First-principles data

Within rev-vdW-DF2, CdMgO2 in P4/nmm is found to have a volume of 13.5 Å³ per atom.